Simulation summary

Calculations on a Hf–Ta defect pair (Hf_Zr–Ta_Zr) in monoclinic ZrO2 (charge 0, spin 1/2, about C1 symmetry, nucleus: O with 1 Ta at 2.04 Å and 2 Zr at 2.05 to 2.18 Å, 2.04 Å from the atom with the most spin) with DFT-HSE06 yield an isotropic ¹⁷O hyperfine coupling a of 3.29 MHz, an axial ¹⁷O hyperfine coupling b (A∥ = a + 2b) of -2.49 MHz, a quadrupole coupling eQVzz/h of ¹⁷O of -1.38 MHz, a field-gradient asymmetry η of 0.71 and a net spin on the atom (in its Voronoi cell) of 0.028 electrons.

With PBEsol on HSE06 geometries, we obtain for a F–P defect pair (F_O–P_Si) in ZrSiO4 [I41/amd] (charge +1, spin 1/2, about Cs symmetry, nucleus: O with 1 P at 1.54 Å and 2 Zr at 2.22 to 2.41 Å, 1.54 Å from the atom with the most spin, mean of 2 alike) (remark: this charge is never the stable one) an isotropic ¹⁷O hyperfine coupling a of -34.2 MHz, an axial ¹⁷O hyperfine coupling b (A∥ = a + 2b) of -14.9 MHz, a quadrupole coupling eQVzz/h of ¹⁷O of -4.83 MHz and a net spin on the atom (in its Voronoi cell) of 0.088 electrons.